N₂O* → N₂* + O* on Ru(0001) precovered with 2.0 CH₂CHCHCH₂/nm², 1.02 nm² cell / optB88-vdW//rev-vdW-DF2 (remark: the same calculation in rev-vdW-DF2 missed its lab check on clean surfaces' barriers) / energy barrier for the surface reaction from the adsorbed initial state 0.12 eV / reverse E_a relative to isolated adsorbed products 2.97 eV / transition-state energy referenced to the vapour-phase reactant -1.38 eV
C2H5 adsorbed on Mo(110) precovered with 8.9 Cl per nm², 1.12 nm² cell / r2SCAN+rVV10//rev-vdW-DF2 (remark: the same calculation in rev-vdW-DF2 missed its lab check on clean surfaces) / E_f (vs. CH₄(g), H₂(g)) 2.11 eV / change in E_ads with respect to the pristine surface (positive = less strongly bound) 1.73 eV
hydroxylated α-Al₂O₃(0001), with 15.3 bridging OH per nm², reaction O-SiH3* + H2O → O-SiH2(OH)* + H2 (co-reactant's ligand exchange; following O-H* + SiH3(NiPr2) → O-SiH3* + HNiPr2; the grafted Si is bonded to one O of the surface), 1.37 nm² cell / transition-state theory on RPBE//r2SCAN+rVV10 (remark: r2SCAN+rVV10 missed its lab check on barriers) / log10 of the gas-surface reaction rate per available site (s⁻¹) at a reactant partial pressure of 1 Torr and 100 °C -18.0 / log10 of the gas-surface reaction rate per available site (s⁻¹) at a reactant partial pressure of 1 Torr and 200 °C -14.0 / log10 of the gas-surface reaction rate per available site (s⁻¹) at a reactant partial pressure of 1 Torr and 300 °C -11.4 / log10 of the gas-surface reaction rate per available site (s⁻¹) at a reactant partial pressure of 1 Torr and 400 °C -9.6 / log10 k for the surface reaction of the adsorbed reactant (k in s⁻¹, 100 °C) -10.3 / log10 k for the surface reaction of the adsorbed reactant (k in s⁻¹, 200 °C) -5.8
post-abstraction complex for IrH(CO)₄ + O → Ir(CO)₄ + OH (gas phase), triplet / PBE0-D3(BJ)//ωB97X-D3(BJ) (remark: not checked against measurements; strong spin-orbit coupling is left out) / ΔH(298 K) relative to separated reactants -142.7 kJ mol⁻¹
reactant complex of the gas-phase ligand exchange Zr(N(CH3)2)4 + Al(CH3)3 → Zr(N(CH3)2)3(CH3) + Al(N(CH3)2)(CH3)2, singlet / ωB97M-V//ωB97X-D3(BJ) (remark: not checked against measurements) / ΔH(298 K) relative to separated reactants -128.0 kJ mol⁻¹
O vacancy with added 2 F near the interface of HfO2/SiO2 on Si(001), 0.1 Å into the amorphous SiO2 from interface 1, the upper (001) face of Si against SiO2 / HSE (remark: one site in one model; not checked against measurements) / passivation energy relative to F₂ molecules (negative if exothermic) with the Fermi level at Si midgap -7.75 eV / passivation reaction energy (negative if exothermic) from 2 HF, releasing H2 (Fermi level at mid-gap of Si) -1.94 eV
reaction Al(C2H5)3(g) + 1/2 [Cu(Me-amd)]2(g) → Cu(s) + Al(Me-amd)(C2H5)2(g) + C2H4(g) + 1/2 H2(g), Me-amd: N,N'-dimethylacetamidinate / optB88-vdW//rev-vdW-DF2 (remark: this method missed its lab check, putting depositions too far uphill) / reaction energy without zero-point or thermal corrections -1.18 eV / free energy change of the reaction at 200 °C, 1 bar of each gas -1.97 eV / free energy change of the reaction at 300 °C, 1 bar of each gas -2.11 eV / free energy change of the reaction at 400 °C, 1 bar of each gas -2.25 eV
P21/c monoclinic phase of ZrO₂ with Y dopants on 6.25% of cation sites and Mo co-dopants on 3.12%, stress-free, one quasi-random Zr29Y2MoO64 cell / r²SCAN (remark: not checked against measurements) / average ion-clamped dielectric constant ε_∞ 4.91